Simulation summary

amorphous indium gallium zinc oxide with an atomic ratio of In:Ga:Zn = 1:3:2, Zn atom (bonded to 4 O; 2.85 Å from the defect) at interstitial H (charge -1; as H on metal; nearest metals Zn at 1.6 Å, Ga at 1.8 Å, Zn at 2.8 Å, Zn at 2.9 Å and Ga at 2.9 Å) by HSE06 on r2SCAN geometries (remark: such values missed their lab check; a learned potential made the glass; usually not the lowest form at this charge) → zinc-67 quadrupolar coupling C_Q 26.3 MHz
amorphous gallium zinc oxide with an atomic Ga:Zn ratio of 1:2, Zn atom (bonded to 4 O; 3.86 Å from the defect) at an O vacancy holding one H (charge -1; as H on metal; the missing O was bonded to 2 Ga and 1 Zn; nearest metals Ga at 1.6 Å, Ga at 1.7 Å, Zn at 2.1 Å, Zn at 2.6 Å and Zn at 3.5 Å) by LAK on r2SCAN geometries (remark: such values missed their lab check; a learned potential made the glass; metals trap two of the electrons, and in HSE06 such forms are almost never as stable as charge +1) → zinc-67 quadrupolar coupling C_Q 14.0 MHz
amorphous indium gallium zinc oxide with an atomic ratio of In:Ga:Zn = 2:1:1, Zn atom (bonded to 4 O at 1.91 to 2.03 Å), defect-free, quenched sample 2 by HSE06 on r2SCAN geometries (remark: such values missed their lab check; a learned potential made the glass) → zinc-67 quadrupolar coupling C_Q 24.7 MHz
amorphous indium gallium zinc oxide with an atomic ratio of In:Ga:Zn = 1:2:1, Zn atom (bonded to 5 O at 1.99 to 2.23 Å), defect-free, quenched sample 3 by HSE06 on r2SCAN geometries (remark: such values missed their lab check; a learned potential made the glass) → zinc-67 quadrupolar coupling C_Q 19.9 MHz